Computed values

compound  symmetry  method  bulk elastic modulus [GPa]
Sc4Mg3Pt  P4/mmm, tetragonal  r2SCAN meta-GGA  62